Computed values

DFT-HSE06 predicts that LiNbO3-type ZnGeO₃ (R3c) has a strong-absorption onset (α = 10 μm⁻¹) of 5.106 eV, a reflectance at 589 nm of 10.59 %, a real refractive index (589 nm) of 1.965, a k (589 nm) of 0.000, a real refractive index (193 nm) of 2.200 and a k (193 nm) of 0.287.

PET-OMat-S (machine-learned potential) predicts that GaInAl₂Mn₄ (P4/mmm) (2 + 2 superlattice) has a volume per atom of 14.2 Å³ per atom.

DFT-PBEsol predicts that V₈WMo (P4/m) (1 + 1 superlattice) has a formation energy of -0.05 eV/atom.

OFR2 predicts that Cr3Si-type Mo₃Si (remark: doubtful: the k-mesh, or the interpolation on it, may be too coarse) has an electronic density of states near the Fermi level (within about 0.4 eV) of 0.486 states/eV per atom.

DFT-r2SCAN gives Pd₅Ta (C2/m) a volume per atom of 15.1 Å³ per atom.

BEEF-vdW predicts that Sc₂TeSe (R3m) (remark: doubtful: it includes the strain energy of another functional's geometry) has a formation energy of -1.33 eV/atom.

PET-OMAD-S (machine-learned potential) predicts that BiHg₂SbAs₂ (Pc) (2 + 2 superlattice) has a formation energy of 0.07 eV/atom.

DFT-PBEsol predicts that Cr₂As (Fm3̄m) (remark: not the ground state) has a formation energy of 0.32 eV/atom.

DFT-HSE06 gives AuPtTaMg (P4mm) (1 + 1 superlattice) (remark: doubtful: it includes the strain energy of another functional's geometry) a formation energy of -0.54 eV/atom.

DFT-r2SCAN gives BaSrO4 (P-1) (2 + 2 superlattice) (remark: doubtful: two programs disagree under PBEsol) a computed band-gap energy of 3.13 eV.

DFT-r2SCAN predicts that V₃Hf (P4/nmm) has a volume per atom of 15.5 Å³ per atom.

TASK gives CuLiSiS₃ (P1) (1 + 1 superlattice) (remark: doubtful) an electron effective mass m* of 0.58 m_e.

DFT-r2SCAN predicts that FeLaGe (P4/nmm) has a K_0 of 64 GPa.

WC gives MgZnY₂ (P4/mmm) an electronic density of states near the Fermi level (within about 0.4 eV) of 0.966 states/eV per atom.

DFT-PBEsol gives RuLaGe (P4/nmm) a K_0 of 80 GPa.

DFT-PBEsol gives AlGa₃Sr (I4mm) a volume per atom of 21.1 Å³ per atom.

DFT-r2SCAN gives cubic BAs (F-43m) a strong-absorption onset (α = 10 μm⁻¹) of 3.555 eV, a reflectance at 589 nm of 28.08 %, a real refractive index (589 nm) of 3.254, a k (589 nm) of 0.000, a real refractive index (193 nm) of 2.412 and a k (193 nm) of 3.736. Experiment gives it a refractive index of 3.29 (zincblende, 298 K).

SOGGA predicts that PtRuMo₂Si₂ (Pmc2₁) (1 + 1 superlattice) (remark: doubtful: it includes the strain energy of another functional's geometry) has a formation energy of -0.55 eV/atom.

MACE-MPA-0 (machine-learned potential) predicts that Ag₂Y₂Sr₂SeSTe₄ (Amm2) has an isotropic shear modulus μ (Hill approximation) of 22.01 GPa, a Hill Young's modulus E_H of 55.18 GPa, a highest Γ-point phonon frequency of the simulation cell of 214.1 1/cm, a ν_H of 0.254, an isotropic aggregate V_P of 3.413 km s⁻¹ and a polycrystalline shear wave velocity of 1.961 km s⁻¹.

DFT-PBEsol predicts that Al₂InY (P4/mmm) has an electronic density of states near the Fermi level (within about 0.4 eV) of 0.364 states/eV per atom, an isotropic shear modulus μ (Hill approximation) of 49.97 GPa, a Hill Young's modulus E_H of 122.3 GPa, a C11 of 136.7 GPa, a C12 of 47.65 GPa and a C13 of 38.85 GPa.

DFT-r2SCAN gives RhZnTi₄ (P4/mmm) (1 + 1 superlattice) a volume per atom of 15.7 Å³ per atom.

TM gives SnPb₃Se₂Te₂ (Cm) a median optical excitation energy of 2.213 eV.

PET-OMat-S (machine-learned potential) gives AlRu₂Nb (P4/mmm) a formation energy of -0.55 eV/atom.

DFT-HSE06 predicts that CdZnCr₂Hf₄ (Pmmm) (1 + 1 superlattice) has a formation energy of 0.21 eV/atom.

DFT-PBEsol gives antiperovskite SnCa₃O (Pm3̄m) a formation energy of -1.69 eV/atom.

DFT-r2SCAN predicts that PdNiSc₂ (P4/mmm) (3 + 3 superlattice) has a computed band-gap energy of 0.00 eV.

DFT-PBEsol predicts that W₅Mo₅Nb₂ (P2/c) (2 + 2 superlattice) has a formation energy of -0.05 eV/atom.

DFT-r2SCAN gives Lu₂La₂SiGeO (I4mm) (1 + 1 superlattice) a density ρ of 7.606 g/cm^3, an avg. NN distance r_NN of 2.633 Å, a length of lattice vector a of 4.478 Å, a c of 16.21 Å, a Ge–neighbour distance averaged over the 9 closest atoms of 3.164 Å and a Si–neighbour distance averaged over the 9 closest atoms of 3.146 Å.

DFT-r2SCAN predicts that Zr4MnFeZn2 (Pmma) (2 + 2 superlattice) has a volume per atom of 17.2 Å³ per atom.

DFT-PBEsol predicts that Ti3S (Cmcm) has a volume per atom of 14.6 Å³ per atom.

DFT-r2SCAN predicts that SrNa₂S₂ (P3̄m1) has an electron effective mass m* of 0.30 m_e.

MACE-MPA-0+D3(BJ) (machine-learned potential) gives ZnHg₃SeSTe₂ (P3m1) (3 + 3 superlattice) a formation energy of -0.22 eV/atom.